First-principles data

Crystal	Space group	Case	Method	Lowest optical-branch frequency at the BZ center (negative for an imaginary mode) [cm⁻¹]
InSb2S	P-1	-	DFT (PBEsol)	40.28
selenious anhydride	#41	-	PBEsol+D3(BJ)	-57.94
Ta5Ge	Cmmm	-	PET-OMAD-S (machine-learned potential)	64.13
beta-KrF2	P42/mnm	at 0.5 GPa	r2SCAN+rVV10	34.97